When hexagonal Zr2AsN [#194] is calculated with r²SCAN, the interband part of Im ε(ω) at a photon energy of 0.5 eV is 53, the interband part of Im ε(ω) at a photon energy of 0.75 eV is 48, the interband part of Im ε(ω) at a photon energy of 1 eV is 39, the interband part of Im ε(ω) at a photon energy of 1.25 eV is 29, the interband part of Im ε(ω) at a photon energy of 1.5 eV is 25 and the interband part of Im ε(ω) at a photon energy of 2 eV is 18.
When orthorhombic In3ZnSr2 [#25] is calculated with r²SCAN, the interband part of Im ε(ω) at a photon energy of 3 eV is 11 and the interband part of Im ε(ω) at a photon energy of 5 eV is 4.1.
We ran r²SCAN on tetragonal Sn4RuBa [#140] and found that its interband part of Im ε(ω) at a photon energy of 3 eV is 17 and its interband part of Im ε(ω) at a photon energy of 5 eV is 8.6.
When Sc3AlO [Cmcm] is calculated with r²SCAN, the interband part of Im ε(ω) at a photon energy of 0.5 eV is 33, the interband part of Im ε(ω) at a photon energy of 0.75 eV is 23, the interband part of Im ε(ω) at a photon energy of 1 eV is 19, the interband part of Im ε(ω) at a photon energy of 1.25 eV is 17, the interband part of Im ε(ω) at a photon energy of 1.5 eV is 15 and the interband part of Im ε(ω) at a photon energy of 2 eV is 13.
When CaGa2Al2 [P4/nmm] is calculated with r²SCAN, the interband part of Im ε(ω) at a photon energy of 0.5 eV is 39, the interband part of Im ε(ω) at a photon energy of 0.75 eV is 20, the interband part of Im ε(ω) at a photon energy of 1 eV is 20, the interband part of Im ε(ω) at a photon energy of 1.25 eV is 17, the interband part of Im ε(ω) at a photon energy of 1.5 eV is 17 and the interband part of Im ε(ω) at a photon energy of 2 eV is 32.
When monoclinic Ga3ZnY [#5] is calculated with r²SCAN, the interband part of Im ε(ω) at a photon energy of 3 eV is 21 and the interband part of Im ε(ω) at a photon energy of 5 eV is 7.6.
When cubic Sn2AgSe4 [#227] is calculated with r2SCAN+rVV10, the interband part of Im ε(ω) at a photon energy of 3 eV is 5.2 and the interband part of Im ε(ω) at a photon energy of 5 eV is 13.
We ran r²SCAN on tetragonal ZnAgBaGe2 [#119] and found that its interband part of Im ε(ω) at a photon energy of 3 eV is 16 and its interband part of Im ε(ω) at a photon energy of 5 eV is 6.7.
We ran r²SCAN on Cu2MgGaS4 [I-42m] and found that its interband part of Im ε(ω) at a photon energy of 3 eV is 0.30 and its interband part of Im ε(ω) at a photon energy of 5 eV is 5.3.
When hexagonal Sn3NiZr5 [#193] is calculated with r²SCAN, the interband part of Im ε(ω) at a photon energy of 0.5 eV is 60, the interband part of Im ε(ω) at a photon energy of 0.75 eV is 33, the interband part of Im ε(ω) at a photon energy of 1 eV is 28, the interband part of Im ε(ω) at a photon energy of 1.25 eV is 19, the interband part of Im ε(ω) at a photon energy of 1.5 eV is 18 and the interband part of Im ε(ω) at a photon energy of 2 eV is 17.
When tetragonal PtMo2 [#141] is calculated with r²SCAN, the interband part of Im ε(ω) at a photon energy of 3 eV is 23 and the interband part of Im ε(ω) at a photon energy of 5 eV is 12.
When Cu4AuAl [C2/m] is calculated with r²SCAN, the interband part of Im ε(ω) at a photon energy of 3 eV is 9.4 and the interband part of Im ε(ω) at a photon energy of 5 eV is 5.2.